We ran r2SCAN+rVV10 on thallium terbium telluride (TlTbTe₂) [No. 166] (remark: 4f moments left out) and found that its net spin moment is 0.00 μB per atom. When BiNbMo4O16 [Pma2] is calculated with r2SCAN meta-GGA, the net spin moment is 0.00 μB per atom. When PbAs₂Te₄ [No. 62] is calculated with r2SCAN+rVV10, the net spin moment is 0.00 μB per atom. We ran r2SCAN meta-GGA on sodium iron nickel arsenide (Na₄Fe₃NiAs₄) [No. 111] and found that its net spin moment is 0.00 μB per atom. We ran r2SCAN meta-GGA on tungsten iridium boride (W₃IrB₃) [No. 63] and found that its net spin moment is 0.00 μB per atom. When C₁₂H₁₄BN [No. 1] is calculated with r2SCAN+D4, the net spin moment is 0.00 μB per atom. When Cs₃TaTe₂S₂ [No. 62] is calculated with r2SCAN+rVV10, the net spin moment is 0.00 μB per atom. When CeMgSbN [No. 129] is calculated with r2SCAN meta-GGA, the net spin moment is 0.00 μB per atom. When silver sulfide (AgS) [No. 216] is calculated with r2SCAN meta-GGA, the net spin moment is 0.00 μB per atom. When yttrium nickel hafnium oxide (Y₄Ni₃HfO₁₄) [No. 166] is calculated with r2SCAN+U, the net spin moment is 0.00 μB per atom. We ran r2SCAN meta-GGA on Li₂Ni₁₉Si₆O₃₂ [No. 12] (remark: the magnetic order is undecided) and found that its net spin moment is 0.10 μB per atom. We ran r2SCAN meta-GGA on Ag₃CuBe₂Si₂Se₈ [No. 81] and found that its net spin moment is 0.00 μB per atom. When calcium yttrium carbide (Ca₂YC₆) [No. 12] is calculated with r2SCAN meta-GGA, the net spin moment is 0.00 μB per atom. When vanadium dioxyfluoride [No. 25] is calculated with r2SCAN+U, the net spin moment is 0.00 μB per atom. We ran r2SCAN meta-GGA on titanium tin oxide (Ti₂SnO₆) [No. 162] and found that its net spin moment is 0.00 μB per atom. When yttrium niobium boride (YNbB₄) [No. 191] is calculated with r2SCAN meta-GGA, the net spin moment is 0.00 μB per atom.